β-Ga2O3(010) covered by 5.8 terminal OH and 5.8 bridging OH groups per nm², etch step *Ga + *OH + HF(g) + H2O(g) → *Ga-F + H2O(g) + H2O(g) (HF turning OH into H2O, with H2O as the proton's relay), 1.37 nm² cell by r²SCAN+rVV10 (remark: the saddle covers only a later part of the step) => Ga-F distance at the transition state (a bond that the reaction forms) 1.90 Å, O-H distance at the TS (shorter of the two bonds formed) 0.99 Å, transition-state O-H distance, longer of the two bonds made 1.25 Å, fluorine–hydrogen separation in the transition state for the bond that breaks 1.78 Å, oxygen–hydrogen separation in the transition state for the bond that breaks 1.20 Å, oxygen–gallium separation in the transition state for the bond that breaks 1.93 Å
the reaction MoHCp(CO)3* → MoH(CO)3* + (Cp)* on Mo(110) precovered with 1.7 (Cp) per nm², 1.75 nm² cell by r²SCAN+rVV10//rev-vdW-DF2 (remark: the same calculation in rev-vdW-DF2 missed its lab check on clean surfaces' barriers; only an estimate, as no saddle converged) => transition-state energy relative to the gas-phase reactant -3.18 eV
C-type Y2O3, Si–Ge complex (Si_Y–Ge_Y), charge 0, C1 symmetry by RPBE at r²SCAN's lattice => mean Si–O distance (defect Si to 4 O neighbours) 1.692 Å
surface reaction CH3C(CH2)NH2* → CH3C(CH)NH2* + H* over θ-CuAl2(101) (Al/Cu termination) by optB88-vdW//rev-vdW-DF2 (remark: the same calculation in rev-vdW-DF2 missed its lab check) => ETS − EIS, with the adsorbed reactant as initial state 1.23 eV, transition-state energy relative to the gas-phase reactant 0.25 eV
Ru2Al3 in I4/mmm, Sn migration by the vacancy mechanism, on Al's site, paired with a vacancy of Al by RPBE on r²SCAN geometries (remark: not checked against measurements) => Eb(solute–vacancy), with Eb > 0 for attraction 0.44 eV
amorphous oxide of In and Zn in the atomic ratio 1:1, In atom (bonded to 5 O; 3.95 Å from the defect) at interstitial H (charge -1; as a hydroxyl; nearest metals Zn at 2.5 Å, In at 2.6 Å, In at 2.8 Å, Zn at 2.8 Å and In at 3.5 Å) by r²SCAN (remark: such values missed their lab check, which had only other elements; a learned potential made the glass; it may ionize in a larger cell; metals trap two of the electrons, and in HSE06 such forms are almost never as stable as charge +1; includes a lasting rearrangement of the glass) => ¹¹⁵In nuclear quadrupole coupling constant (C_Q) 170 MHz, EFG asymmetry parameter η 0.77
the aqueous cleavage of the Si-Si bond of Si(SiH3)(OH)2-SiH3 (a cluster model of silicon) by HF2⁻, 4 further explicit waters, etchant at 1 mol/L, associative path by LC-ωPBE-D3(BJ)/SMD//B3LYP-D4 (remark: this method missed its lab check; the change with temperature is unreliable) => log10(k_Eyring/s⁻¹) per bond at 80 °C with 1 mol/L etchant 1.3
distorted form of the adsorbate-free c-TaN(100) surface, surface Ta atom (bonded to 5 N, and to F of the adsorbate; 0.6 Å below the adsorbate-free surface's top heavy atom; one of 2 alike) beside intact adsorbed BF3, coverage 0.65 per nm² by r²SCAN ΔSCF on r²SCAN+rVV10 geometries (remark: its lab check passed, but had no case like this; the thin slab distorts; the surface is metastable, as it has a lower form; the slab is probably too thin, so it may be 0.4 eV off) => Ta 4f7/2 binding energy shift relative to the substrate peak -0.07 eV, initial-state part of BE(Ta 4f7/2) − BE(substrate Ta 4f7/2) -0.19 eV, final-state component of the Ta 4f7/2 CLS (referenced to the substrate line) 0.12 eV
amorphous oxide of Ga and Zn in the atomic ratio 1:2, Ga atom (neighbours O at 1.85, 1.87 and 1.88 Å; H at 1.65 Å; nearest metal Zn at 2.97 Å; 1.65 Å from the defect) at an O vacancy holding two H (charge +2; as one H on metal and a hydroxyl; the missing O was bonded to 1 Ga and 3 Zn; nearest metals Ga at 1.7 Å, Zn at 2.1 Å, Zn at 2.3 Å, Zn at 2.9 Å and Ga at 3.4 Å) by HSE06 ΔSCF on r²SCAN geometries (remark: not checked against measurements; a learned potential made the glass; without the cell's charged background, about 0.2 eV higher per unit of positive charge) => gallium 2p core-level binding energy minus its mean value in the film without defects 0.67 eV
amorphous oxide of In and Ga in the atomic ratio 2:1, O atom (bonded to 2 In and 1 Ga; 3.21 Å from the defect) at an O vacancy (charge 0; the missing O was bonded to 4 In; nearest metals In at 1.8 Å, In at 2.1 Å, In at 2.3 Å, In at 2.7 Å and Ga at 3.7 Å) by r²SCAN (remark: not checked against measurements; a learned potential made the glass; with the core hole its sign may differ) => initial-state O 1s binding energy relative to the average for oxygen in the defect-free film -0.10 eV, change in the atom's initial-state O 1s binding energy on introducing the defect 0.03 eV
4H-SiC, Al–Al complex (Al_Si–Al_Si), 4H polytype, charge 0, spin 1, on the quasi-cubic site of Si and the quasi-cubic site of Si, about Cs symmetry, nucleus: Si with 4 C at 1.84 to 1.89 Å, 1.84 Å from the atom with the most spin by PBEsol on HSE06 geometries (remark: the ground state is unsure; probably depends on the cell's size; the isotropic part lacks core polarization) => ²⁹Si isotropic hyperfine coupling constant 7.11 MHz, ²⁹Si dipolar hyperfine coupling T (A∥ = a_iso + 2T) -0.67 MHz
amorphous oxide of In and Ga in the atomic ratio 1:2, O atom (bonded to 2 In and 2 Ga; 2.29 Å from the defect) at an O vacancy holding one H (charge -1; as H on metal; the missing O was bonded to 1 In and 3 Ga; nearest metals Ga at 1.7 Å, Ga at 1.9 Å, Ga at 2.2 Å, In at 2.5 Å and Ga at 3.4 Å) by r²SCAN (remark: not checked against measurements; a learned potential made the glass; it may ionize in a larger cell; metals trap two of the electrons, and in HSE06 such forms are almost never as stable as charge +1; without the cell's charged background, about 0.2 eV higher per unit of positive charge; with the core hole its sign may differ) => initial-state O 1s binding energy relative to the average for oxygen in the defect-free film 0.19 eV, change in the atom's initial-state O 1s binding energy on introducing the defect 0.28 eV